Calculated properties

Compound & Symmetry & Case & Theory & Density of states within about 0.2 eV of the Fermi level [states/eV per atom] \\
\hline
sodium nickelate (NaNiO$_{2}$) & Pmmn, no. 59 & (010) face, 11.3 Å film & optB88-vdW & 0.273 \\